DFT (r2SCAN) predicts that Mn₂FeRh₃ in No. 123 has a stiffness coefficient c11 of 300 GPa, a stiffness coefficient c12 of 145 GPa, a stiffness coefficient c13 of 138 GPa, a stiffness coefficient c33 of 285 GPa, a stiffness coefficient c44 of 101 GPa and a stiffness coefficient c66 of 103 GPa.
r2SCAN shifted to the HSE06 gap + spin-orbit coupling gives Ba2CaUO6 in C2/m a n(0) of 1.94, an ε∞ of 3.77, an optical constant n at 589 nm of 1.98, an optical anisotropy Δn in the long-wavelength limit of 0.021, a birefringence value (Δn) at λ = 589 nm of 0.022 and an Abbe value of 36.
DFT (r2SCAN) gives Hf₃Ru₄Zn in No. 123 a bare intraband plasma frequency ħω_p of 5.00 eV, a minimum principal-axis bare plasma energy ħω_p,min of 4.94 eV, a lowest plasmon energy of 12.86 eV, a solar absorptance of an opaque sample of 48 %, a VLT (10 nm film) of 21 % and a width of the energy range where the principal components of Re ε differ in sign of 0.00 eV.
DFT (r2SCAN) predicts that SrMgIn6 in P4/mmm has an enthalpy of formation of -0.23 eV per atom.
DFT (r2SCAN) predicts that ordered Hf₀.₅Zr₁.₅S₃ in No. 12 has a stiffness coefficient c46 of 17.6 GPa.
DFT (r2SCAN) predicts that Hf6FeCo5 in Immm has a total DOS at the Fermi energy calculated with SOC of 0.38 per eV per atom and a cohesive energy including spin-orbit coupling of 5.71 eV per atom.
r2SCAN+rVV10 predicts that Na2LiAsSe4 in I-4 has an enthalpy of formation of -0.82 eV per atom.
r2SCAN+U gives ZnMoF₆ in No. 163 a convex hull distance ΔE_hull of 6 meV atom⁻¹ and a density of 4.45 g/cm^3.
r2SCAN+rVV10 predicts that AuSbTe₂ in No. 166 has a volume per atom of 26.9 Å^3/atom.
DFT (r2SCAN) gives LaSc2Ga6 in P6/mmm a La 5d PDOS at EF (states/eV/La atom) of 0.71, a La 4f PDOS at EF (states/eV/La atom) of 0.062, a Sc 3d PDOS at EF (states/eV/Sc atom) of 0.91, a Ga 4s PDOS at EF (states/eV/Ga atom) of 0.014 and a Ga 4p PDOS at EF (states/eV/Ga atom) of 0.17.
DFT (r2SCAN) predicts that TiTa₃C₂As₂ in No. 156 has a shear modulus of elasticity of 142 GPa, a modulus of elasticity in tension of 350 GPa, a Poisson's ratio of 0.23, a density of 11.4 g/cm^3, a K of 219 GPa and a universal anisotropy of 0.25.
DFT (r2SCAN) predicts that Mn₃Ni₃As₂P in No. 189 has a magnetic moment per atom of 0.00 Bohr magnetons per atom.